According to Boltzmann equation in PET-MAD, on a structure that the potential relaxed and DFT didn't, HfOsTe (space group F4̄3m) (temperature: 300) has an average lattice thermal conductivity at 300 K from the Boltzmann transport equation with a machine-learned potential of 11.54 W/mK, a MLIP-BTE lattice thermal conductivity κ_L in the best-conducting direction at 300 K of 11.54 W/mK, a min. principal κ_L (300 K, BTE, MLIP) of 11.54 W/mK, a ratio of maximum to minimum directional lattice thermal conductivity at 300 K from the Boltzmann transport equation with a machine learning interatomic potential of 1.00, a directionally averaged lattice thermal conductivity κ_L of the isotopically pure crystal at 300 K from the phonon BTE with an ML potential of 11.74 W/mK and an average phonon broadening relative to mode frequency at 300 K from the BTE with a machine-learning force field of 0.71 %. According to Boltzmann equation in PET-MAD, on a structure that the potential relaxed and DFT didn't, FeOs₂GaAlSi₃ (space group P1̄) (temperature: 300) has an average lattice thermal conductivity at 300 K from the Boltzmann transport equation with a machine-learned potential of 5.37 W/mK, a MLIP-BTE lattice thermal conductivity κ_L in the best-conducting direction at 300 K of 5.78 W/mK, a min. principal κ_L (300 K, BTE, MLIP) of 5.00 W/mK, a ratio of maximum to minimum directional lattice thermal conductivity at 300 K from the Boltzmann transport equation with a machine learning interatomic potential of 1.16, a directionally averaged lattice thermal conductivity κ_L of the isotopically pure crystal at 300 K from the phonon BTE with an ML potential of 5.40 W/mK and an average phonon broadening relative to mode frequency at 300 K from the BTE with a machine-learning force field of 1.12 %. At the Boltzmann equation in PET-OMat, on a structure that the potential relaxed and DFT didn't level, GdYH2S2 (space group P-6m2) (temperature: 300) shows an average lattice thermal conductivity at 300 K from the Boltzmann transport equation with a machine-learned potential of 10.38 W/mK, a MLIP-BTE lattice thermal conductivity κ_L in the best-conducting direction at 300 K of 12.17 W/mK, a min. principal κ_L (300 K, BTE, MLIP) of 6.81 W/mK, a ratio of maximum to minimum directional lattice thermal conductivity at 300 K from the Boltzmann transport equation with a machine learning interatomic potential of 1.79, a directionally averaged lattice thermal conductivity κ_L of the isotopically pure crystal at 300 K from the phonon BTE with an ML potential of 10.61 W/mK and an average phonon broadening relative to mode frequency at 300 K from the BTE with a machine-learning force field of 1.18 %. At the Boltzmann equation in PET-OMat, on a structure that the potential relaxed and DFT didn't level, SrCuO₂ (space group Cmcm) (temperature: 300) shows an average lattice thermal conductivity at 300 K from the Boltzmann transport equation with a machine-learned potential of 4.82 W/mK, a MLIP-BTE lattice thermal conductivity κ_L in the best-conducting direction at 300 K of 6.54 W/mK, a min. principal κ_L (300 K, BTE, MLIP) of 3.03 W/mK, a ratio of maximum to minimum directional lattice thermal conductivity at 300 K from the Boltzmann transport equation with a machine learning interatomic potential of 2.16, a directionally averaged lattice thermal conductivity κ_L of the isotopically pure crystal at 300 K from the phonon BTE with an ML potential of 4.84 W/mK and an average phonon broadening relative to mode frequency at 300 K from the BTE with a machine-learning force field of 3.55 %. According to Boltzmann equation in PET-MAD, on a structure that the potential relaxed and DFT didn't, Sc6WO12 (space group R-3) (temperature: 300) has an average lattice thermal conductivity at 300 K from the Boltzmann transport equation with a machine-learned potential of 2.51 W/mK, a MLIP-BTE lattice thermal conductivity κ_L in the best-conducting direction at 300 K of 2.53 W/mK, a min. principal κ_L (300 K, BTE, MLIP) of 2.51 W/mK, a ratio of maximum to minimum directional lattice thermal conductivity at 300 K from the Boltzmann transport equation with a machine learning interatomic potential of 1.01, a directionally averaged lattice thermal conductivity κ_L of the isotopically pure crystal at 300 K from the phonon BTE with an ML potential of 2.51 W/mK and an average phonon broadening relative to mode frequency at 300 K from the BTE with a machine-learning force field of 3.54 %. At the Boltzmann equation in PET-MAD, on a structure that the potential relaxed and DFT didn't level, LaYB₂O₆ (space group P2₁/c) (temperature: 300) shows an average lattice thermal conductivity at 300 K from the Boltzmann transport equation with a machine-learned potential of 1.21 W/mK, a MLIP-BTE lattice thermal conductivity κ_L in the best-conducting direction at 300 K of 1.28 W/mK, a min. principal κ_L (300 K, BTE, MLIP) of 1.09 W/mK, a ratio of maximum to minimum directional lattice thermal conductivity at 300 K from the Boltzmann transport equation with a machine learning interatomic potential of 1.18, a directionally averaged lattice thermal conductivity κ_L of the isotopically pure crystal at 300 K from the phonon BTE with an ML potential of 1.32 W/mK and an average phonon broadening relative to mode frequency at 300 K from the BTE with a machine-learning force field of 4.48 %. According to Boltzmann equation in PET-MAD, on a structure that the potential relaxed and DFT didn't, PbLaY3Ge3O13 (space group P-3) (temperature: 300) has an average lattice thermal conductivity at 300 K from the Boltzmann transport equation with a machine-learned potential of 1.13 W/mK, a MLIP-BTE lattice thermal conductivity κ_L in the best-conducting direction at 300 K of 1.52 W/mK, a min. principal κ_L (300 K, BTE, MLIP) of 0.94 W/mK, a ratio of maximum to minimum directional lattice thermal conductivity at 300 K from the Boltzmann transport equation with a machine learning interatomic potential of 1.61, a directionally averaged lattice thermal conductivity κ_L of the isotopically pure crystal at 300 K from the phonon BTE with an ML potential of 1.13 W/mK and an average phonon broadening relative to mode frequency at 300 K from the BTE with a machine-learning force field of 4.08 %. According to Boltzmann equation in PET-MAD, on a structure that the potential relaxed and DFT didn't, CsMgP (space group P4/nmm) (temperature: 300) has an average lattice thermal conductivity at 300 K from the Boltzmann transport equation with a machine-learned potential of 3.49 W/mK, a MLIP-BTE lattice thermal conductivity κ_L in the best-conducting direction at 300 K of 4.63 W/mK, a min. principal κ_L (300 K, BTE, MLIP) of 1.20 W/mK, a ratio of maximum to minimum directional lattice thermal conductivity at 300 K from the Boltzmann transport equation with a machine learning interatomic potential of 3.87, a directionally averaged lattice thermal conductivity κ_L of the isotopically pure crystal at 300 K from the phonon BTE with an ML potential of 3.53 W/mK and an average phonon broadening relative to mode frequency at 300 K from the BTE with a machine-learning force field of 1.65 %. According to Boltzmann equation in PET-MAD, on a structure that the potential relaxed and DFT didn't, ZnBe₂S₃ (space group Imm2) (temperature: 300) has an average lattice thermal conductivity at 300 K from the Boltzmann transport equation with a machine-learned potential of 30.29 W/mK, a MLIP-BTE lattice thermal conductivity κ_L in the best-conducting direction at 300 K of 35.43 W/mK, a min. principal κ_L (300 K, BTE, MLIP) of 26.78 W/mK, a ratio of maximum to minimum directional lattice thermal conductivity at 300 K from the Boltzmann transport equation with a machine learning interatomic potential of 1.32, a directionally averaged lattice thermal conductivity κ_L of the isotopically pure crystal at 300 K from the phonon BTE with an ML potential of 31.84 W/mK and an average phonon broadening relative to mode frequency at 300 K from the BTE with a machine-learning force field of 0.57 %. At the Boltzmann equation in PET-MAD, on a structure that the potential relaxed and DFT didn't level, YGe₂Si₆O (space group R3̄m) (temperature: 300) shows an average lattice thermal conductivity at 300 K from the Boltzmann transport equation with a machine-learned potential of 22.11 W/mK, a MLIP-BTE lattice thermal conductivity κ_L in the best-conducting direction at 300 K of 29.37 W/mK, a min. principal κ_L (300 K, BTE, MLIP) of 7.58 W/mK, a ratio of maximum to minimum directional lattice thermal conductivity at 300 K from the Boltzmann transport equation with a machine learning interatomic potential of 3.87, a directionally averaged lattice thermal conductivity κ_L of the isotopically pure crystal at 300 K from the phonon BTE with an ML potential of 23.87 W/mK and an average phonon broadening relative to mode frequency at 300 K from the BTE with a machine-learning force field of 0.59 %. At the Boltzmann equation in PET-OMat, on a structure that the potential relaxed and DFT didn't level, CoMn₂O₃ (space group P4₁) (temperature: 300) shows an average lattice thermal conductivity at 300 K from the Boltzmann transport equation with a machine-learned potential of 6.00 W/mK, a directionally averaged lattice thermal conductivity κ_L of the isotopically pure crystal at 300 K from the phonon BTE with an ML potential of 6.00 W/mK, an average phonon broadening relative to mode frequency at 300 K from the BTE with a machine-learning force field of 1.67 %, a wave-like tunneling fraction of κ_L at 300 K from the Boltzmann transport equation with a machine learning potential of 9.46 %, a fraction of the scattering of heat-carrying phonons arising from four-phonon (4ph) processes at 300 K in a Boltzmann transport calculation with a machine learning interatomic potential (MLIP) of 8.0 % and a phonon MFP at 50% of cumulative κ_L at 300 K from the Boltzmann transport equation with an MLIP of 62.0 nm. According to Boltzmann equation in PET-MAD, on a structure that the potential relaxed and DFT didn't, Li2HgSnSe4 (space group I-42m) (temperature: 300) has an average lattice thermal conductivity at 300 K from the Boltzmann transport equation with a machine-learned potential of 2.41 W/mK, a directionally averaged lattice thermal conductivity κ_L of the isotopically pure crystal at 300 K from the phonon BTE with an ML potential of 2.45 W/mK, an average phonon broadening relative to mode frequency at 300 K from the BTE with a machine-learning force field of 2.48 %, a wave-like tunneling fraction of κ_L at 300 K from the Boltzmann transport equation with a machine learning potential of 2.55 %, a fraction of the scattering of heat-carrying phonons arising from four-phonon (4ph) processes at 300 K in a Boltzmann transport calculation with a machine learning interatomic potential (MLIP) of 22.8 % and a phonon MFP at 50% of cumulative κ_L at 300 K from the Boltzmann transport equation with an MLIP of 80.9 nm.